Simulation summary

Q: What does PBEsol give for the (11-20) surface of Hf3ZrC2N2 (R3m) (8.1 Å film)?
A: The computed bandgap is 0.00 eV.

Q: What does vdW-DF-C09 give for Pt₆CuNi₃Al₆ (No. 107)?
A: The computed bandgap is 0.00 eV.